Compound  System  Theory  Remark  ⁷¹Ga quadrupole coupling C_Q (eQV_zz/h) [MHz]
InGaZnO4 in the amorphous state  Ga atom (bonded to 4 O; to 5 O without the defect; 2.11 Å from the defect) at an O vacancy holding one H (charge +1; as H on metal; the missing O was bonded to 1 In and 2 Ga; nearest metals Ga at 1.9 Å, Ga at 2.1 Å, In at 2.3 Å, Zn at 2.8 Å and Zn at 3.1 Å)  LAK on r2SCAN geometries  such values missed their lab check; a learned potential made the glass; includes a lasting rearrangement of the glass  20.2